Compound	Symmetry	Case	expt.	Method	Result
Tl<sub>6</sub>MgO<sub>4</sub> (thallium magnesium oxide)	R3, No. 146	-	-	r2SCAN+rVV10	magnetic moment per atom 0.00 Bohr magnetons per atom
Cs<sub>2</sub>Tl<sub>4</sub>Se<sub>3</sub> (cesium thallium selenide)	P-1, No. 2	-	-	r2SCAN+rVV10	magnetic moment per atom 0.00 Bohr magnetons per atom
Ca2CoO2Br2	I4/mmm	-	-	r2SCAN+rVV10	cell volume per atom 18.1 Å3/atom
Ta<sub>3</sub>Co<sub>2</sub>Si<sub>2</sub>P	Cmcm, No. 63	-	-	r2SCAN	cell volume per atom 13.4 Å3/atom
β-copper pyrophosphate	-	metal: Li, role: cathode	-	r2SCAN	average potential for lithium uptake down to 1.5 V 3.13 V; specific capacity for lithium down to 1.5 V 467 mAh/g; relative volume change upon reaction with lithium down to 1.5 V 33 %
Sr3BiI3	Pm-3m	-	-	r2SCAN	formation energy per atom -1.71 eV/atom
calcium hexafluoroplatinate	R-3, No. 148	-	density = 4.86 g/cm³ (LiSbF6 type, powder)	r2SCAN	mass density 4.95 g/cm3; energy relative to competing phases -96 meV/atom; crystal binding energy relative to isolated atoms 4.22 eV/atom
FeGeAs<sub>2</sub>	I-42d, No. 122	-	-	PBE	highest magnetic moment on any atom 2.48 μB; μ<sub>0M</sub> 0.00 T; magnitude of the spin polarization at the Fermi level 0.0 %; magnetic energy difference ΔE = E<sub>other</sub> − E<sub>FM</sub> (lowest-energy other order) -147 meV per magnetic atom